Simulation summary

melt-quenched amorphous InGaZnO4 (quench rate 270 K/ps), Zn atom (bonded to 5 O; to 6 O without the defect; 3.98 Å from the defect) at interstitial H (charge -1; as H on metal; nearest metals Zn at 1.7 Å, In at 1.9 Å, Zn at 2.6 Å, Ga at 2.8 Å and Ga at 3.0 Å) by DFT-r2SCAN (remark: such values missed their lab check; a learned potential made the glass; usually not the lowest form at this charge) -> C_Q(⁶⁷Zn) -18.8 MHz, ηQ 0.68